First-principles data

We ran AM05 on the (100) surface of WRu3 (I4/mmm) (7.6 Å film) (remark: doubtful: it includes the strain energy of another functional's geometry) and found that its E_surf is 3.57 J/m2.
When orthorhombic UPb2(1 0 0) surface (Cmmm) (6.7 Å thick film) is calculated with DFT-LDA, the net magnetic moment μ is 0.38 μB per atom.
We ran MS0 on tetragonal Au8Sb(1 0 0) surface (I4/mmm) (8.9 Å thick film) and found that its vacuum work function is 5.00 eV.
We ran GGA-PBEsol on trigonal CsPbInCl6 (P312) and found that its arithmetic mean of the Voigt and Reuss shear moduli is 3.86 GPa, its Hill-averaged Young's modulus is 10.53 GPa, its C11 is 23.75 GPa and its C12 is 17.06 GPa.
We ran HISS on a substitutional Mg impurity at the Ni site in tetragonal PdNiGe (P4/nmm) (1 of 8 replaced) and found that its N(E) within ~0.4 eV of E_F is 0.290 states/eV per atom.
When monoclinic SrAu3Sn2(1 0 0) surface (C2/m) (8.3 Å thick film) is calculated with DFT-LDA (remark: doubtful: it includes the strain energy of another functional's geometry), the E_surf is 0.93 J/m2.
We ran r²SCAN+rVV10 on orthorhombic MgHf2O5(0 0 1) surface (Cmcm) (5.2 Å thick film) and found that its calculated band gap E_g is 3.78 eV.
We ran GGA-PBEsol on ScZr2In3 (Cmmm) and found that its calculated band gap E_g is 0.00 eV.
When orthorhombic La4PtSeS2 (Imma) is calculated with r2SCAN meta-GGA, the formation enthalpy is -2.07 eV per atom.
We ran rVV10 on a substitutional Re impurity at the Mo site in hexagonal TiMo2TaS8 (P-6m2) (1 of 6 replaced) and found that its substitution energy is 1.36 eV.
When a substitutional Au impurity at the Ni site in orthorhombic NiCuGa4 (Fmmm) (1 of 4 replaced) is calculated with MS2 (remark: doubtful: it includes the strain energy of another functional's geometry), the substitution energy is 0.73 eV.
When orthorhombic Ti2Ta3NbMo10 (Pmmm) is calculated with MACE-MPA-0 (machine-learned potential), the polycrystalline transverse sound velocity is 2.688 km s⁻¹ and the θ_D from elastic constants is 354.7 K.
We ran GAM on a neutral F-site vacancy in a sheet of Sc2CF2 (supercell of 35 atoms) and found that its calculated largest energy gap near the Fermi level is 0.928 eV and its calculated energy separation between the highest filled and lowest empty states is 0.000 eV.
We ran HSE06 hybrid DFT on the (110) surface of Y4CuIn (P21/m) (8.3 Å film) (remark: doubtful: the cells may differ in a second way, such as a distortion that only some of them made, so their differences needn't come from the stated change) and found that its vacuum work function is 3.28 eV.
When orthorhombic ZrIrCu(1 0 0) surface (Cmcm) (6.3 Å thick film) is calculated with r²SCAN+SOC, the vacuum work function is 4.40 eV.
When Sr substituting for Cs in Cs2PdF4 (P4/mmm) (1 in 8) is calculated with GGA-PBEsol, the total magnetic moment per cell is 1 Bohr magnetons and the maximum atom-resolved spin moment is 0.160 Bohr magnetons.
We ran DFT-LDA on an atomically thin sheet of monoclinic TiCl3 (C2/c) (1-layer) (remark: doubtful: the smearing may have much effect on the result) and found that its net magnetic moment μ is 0.25 μB per atom.
When orthorhombic Ba2SrS3(0 0 1) surface (Immm) (13.2 Å thick film) is calculated with r2SCAN meta-GGA, the calculated band gap E_g is 2.44 eV.
We ran SevenNet-l3i5 (machine-learned potential) on Fe substituting for Mn in TiMn2 (Fd-3m) (1 in 16) and found that its substitution energy is -0.01 eV.
When a substitutional Mg impurity at the In site in tetragonal TiIrRhIn (I-4m2) (1 of 8 replaced) is calculated with HSE06 hybrid DFT, the N(E) within ~0.4 eV of E_F is 0.221 states/eV per atom.
When the (110) surface of Nb2RuTe4 (C2/m) (7.1 Å film) is calculated with r²SCAN+SOC, the vacuum work function is 4.78 eV.
When Fe5NiAl6 (Cmmm) is calculated with PET-OMat-S (machine-learned potential), the formation enthalpy is -0.39 eV per atom.
We ran HSE06 hybrid DFT on the (11-20) surface of Mn6CN2 (P-31m) (7.1 Å film) (remark: doubtful: it includes the strain energy of another functional's geometry) and found that its E_surf is 1.22 J/m2.
When a substitutional Pb impurity at the Sr site (site 2 of 2) in tetragonal Sr5Cu2O8 (I4/mmm) (1 of 15 replaced) is calculated with SevenNet-l3i5 (machine-learned potential), the substitution energy is 3.64 eV.